{"formula": "ZrMoSeTe3", "sg": "P3m1", "xc": "rVV10", "formation enthalpy [eV per atom]": -0.54}
{"formula": "Y5Sc3O4", "sg": "C2", "xc": "HSE06", "formation enthalpy [eV per atom]": -1.95}
{"formula": "InHBr2", "sg": "P63/mmc", "xc": "r²SCAN+D3(BJ)", "formation enthalpy [eV per atom]": -0.45}
{"formula": "Hf2N2Te", "sg": "Immm", "xc": "PBEsol", "formation enthalpy [eV per atom]": -1.54}
{"formula": "strontium gallium silicide (SrGaSi)", "sg": "I41md", "xc": "LDA", "remark": "doubtful: it includes the strain energy of another functional's geometry", "formation enthalpy [eV per atom]": -0.49}
{"formula": "Sc2TiZn", "sg": "P4/mmm", "xc": "PBEsol", "formation enthalpy [eV per atom]": -0.13}
{"formula": "Sc4SbS4", "sg": "I4/m", "xc": "HSE06", "formation enthalpy [eV per atom]": -1.85}
{"formula": "intermetallic La2CdAl7", "sg": "P4mm", "xc": "r²SCAN+rVV10", "formation enthalpy [eV per atom]": -0.38}
{"formula": "scandium rhodium aluminum silicide (Sc3RhAl3Si2)", "sg": "P-62m", "xc": "MACE-MPA-0 (machine-learned potential)", "formation enthalpy [eV per atom]": -0.86}
{"formula": "KLiI2", "sg": "Cmcm", "xc": "PET-MAD-S 1.6 (machine-learned potential)", "formation enthalpy [eV per atom]": -1.67}
{"formula": "magnesium mercury zinc oxide (MgHg2Zn3O6)", "sg": "P3m1", "xc": "HSE06", "formation enthalpy [eV per atom]": -1.21}
{"formula": "NbTiSiC", "sg": "P63mc", "xc": "LDA", "formation enthalpy [eV per atom]": -0.75}
{"formula": "BaCoNiSb2", "sg": "I-4m2", "xc": "HSE06", "remark": "doubtful: it relaxed to a cell whose proportions differ from the given one's by over 8%", "formation enthalpy [eV per atom]": -0.58}
{"formula": "In3Ga2P2Sb3", "sg": "R3m", "xc": "PBEsol", "formation enthalpy [eV per atom]": -0.04}
{"formula": "gold indium selenide (AuInSe2)", "sg": "R-3m", "xc": "LDA", "remark": "doubtful: it includes the strain energy of another functional's geometry", "formation enthalpy [eV per atom]": -0.11}
{"formula": "W2MoTi3Ge2Si", "sg": "Amm2", "xc": "LDA", "formation enthalpy [eV per atom]": -0.49}